First-principles data

With AM05, we obtain for a neutral V vacancy in TaV2Mn3 in P4/mmm (24-atom cell) a density of states N(E) averaged over approximately EF ± 0.4 eV of 0.740 states/eV per atom, an electron spin polarization in an energy window around EF of -25.12 %, a total magnetization of the cell of 4.284 μ_B and a largest local spin magnetic moment μ_spin of 1.006 μ_B.

With r²SCAN+SOC, we obtain for a Hf-for-Ta substitution (Hf(Ta)) (14-fold site) in trigonal Ta3W2Mo4 in P-3m1 (sublattice concentration 1/12) a density of states N(E) averaged over approximately EF ± 0.4 eV of 0.510 states/eV per atom.

With HSE12, we obtain for neutral antisite Ag on the Cu sublattice (Ag(Cu)) (site 3 of 3) in orthorhombic AgCu7 in Cmmm (32 atoms/cell) a density of states N(E) averaged over approximately EF ± 0.4 eV of 0.203 states/eV per atom.

With r²SCAN-L, we obtain for a Mg-for-Ti substitution (Mg(Ti)) in cubic Ti6PdSb in Pm-3 (x_Mg = 8.33%) a density of states N(E) averaged over approximately EF ± 0.4 eV of 1.153 states/eV per atom.

With HISS, we obtain for a Se-for-C substitution (Se(C)) (site 1 of 2) in trigonal TaNb2CN2 in P3m1 (sublattice concentration 1/8) a density of states N(E) averaged over approximately EF ± 0.4 eV of 0.229 states/eV per atom.

Calculations on Ca2RhIn8 in P4/mmm with SOGGA yield a density of states N(E) averaged over approximately EF ± 0.4 eV of 0.421 states/eV per atom.

With GGA-PBEsol, we obtain for orthorhombic SrHgPb in Cmc21 a density of states N(E) averaged over approximately EF ± 0.4 eV of 0.241 states/eV per atom.

With r²SCAN+D3(BJ)-ATM, we obtain for tetragonal ScRu2Ga2 in P4/mbm a density of states N(E) averaged over approximately EF ± 0.4 eV of 0.369 states/eV per atom.

With r²SCAN, we obtain for a neutral Zr monovacancy (V(Zr)) (8-fold site) in tetragonal Zr2Sb in I4/mmm (30 atoms/cell) a density of states N(E) averaged over approximately EF ± 0.4 eV of 0.702 states/eV per atom.

Calculations on neutral antisite As on the Nb sublattice (As(Nb)) (site 2 of 2) in hexagonal Nb4AlC2As in P-6m2 (32 atoms/cell) with HSE yield a density of states N(E) averaged over approximately EF ± 0.4 eV of 0.313 states/eV per atom.

Calculations on ScAl2Si in P4/mmm with GGA-PBEsol yield a density of states N(E) averaged over approximately EF ± 0.4 eV of 0.405 states/eV per atom.

Calculations on O substituting for S in CoAsS in Pmn21 (1 in 8) with HSE yield a density of states N(E) averaged over approximately EF ± 0.4 eV of 0.006 states/eV per atom.

With MVS, we obtain for Hf3Ti3GeSi2 in P31m a density of states N(E) averaged over approximately EF ± 0.4 eV of 0.516 states/eV per atom.

With r²SCAN, we obtain for hexagonal ZrN in P-62m a density of states N(E) averaged over approximately EF ± 0.4 eV of 0.552 states/eV per atom.

With GGA-PBEsol, we obtain for monoclinic TiVWFe7Co2 in Cm a density of states N(E) averaged over approximately EF ± 0.4 eV of 1.308 states/eV per atom, an electron spin polarization in an energy window around EF of -20.27 %, a largest local spin magnetic moment μ_spin of 1.039 μ_B and a formation energy referenced to the R3m phases of TiVWCo9 and TiVWFe9 of -0.563 meV per atom.

With GGA-PBEsol, we obtain for a neutral Sn monovacancy (V(Sn)) in tetragonal Pt9Sn2Bi in P4/mmm (24 atoms/cell) a density of states N(E) averaged over approximately EF ± 0.4 eV of 0.551 states/eV per atom.

Calculations on SrPt3P in C2/m with r²SCAN (remark: doubtful: the cell's symmetry or starting geometry may have kept it from a lower structure) yield a density of states N(E) averaged over approximately EF ± 0.4 eV of 0.383 states/eV per atom.

With GGA-PBEsol, we obtain for hexagonal Ta4ZnGaC2 in P-6m2 a density of states N(E) averaged over approximately EF ± 0.4 eV of 0.363 states/eV per atom.

With r²SCAN, we obtain for neutral antisite Cu on the Nb sublattice (Cu(Nb)) in tetragonal NbRu2Cu in P4/mmm (32 atoms/cell) a density of states N(E) averaged over approximately EF ± 0.4 eV of 0.958 states/eV per atom.

Calculations on a P-for-Se substitution (P(Se)) (next to 4 Rh) in tetragonal MnRh5Se8 in I-4m2 (sublattice concentration 1/16) with GGA-PBEsol yield a density of states N(E) averaged over approximately EF ± 0.4 eV of 0.492 states/eV per atom, an electron spin polarization in an energy window around EF of 3.70 %, a total magnetization of the cell of 6.991 μ_B and a largest local spin magnetic moment μ_spin of 3.588 μ_B.

Calculations on a neutral Sc interstitial in Sc8N5 in R-3m (52-atom cell) with r²SCAN+rVV10 yield a density of states N(E) averaged over approximately EF ± 0.4 eV of 0.399 states/eV per atom.

Calculations on tetragonal Ti2MnPt2CuAl2 in P-4m2 with r²SCAN+SOC yield a density of states N(E) averaged over approximately EF ± 0.4 eV of 0.368 states/eV per atom.

Calculations on a neutral P monovacancy (V(P)) in skutterudite RhP3 (32 atoms/cell) with r²SCAN yield a density of states N(E) averaged over approximately EF ± 0.4 eV of 0.168 states/eV per atom.

Calculations on tetragonal FeNiZn2 in P4/mmm with GGA-PBEsol yield a density of states N(E) averaged over approximately EF ± 0.4 eV of 0.585 states/eV per atom, an electron spin polarization in an energy window around EF of -39.07 % and a largest local spin magnetic moment μ_spin of 2.356 μ_B.